* HfVO4 (#65), pressure: 2 GPa: DFT-PBEsol volume 10.9 Å^3/atom
* Ga2AlAs3 (#156): DFT-r2SCAN volume 22.8 Å^3/atom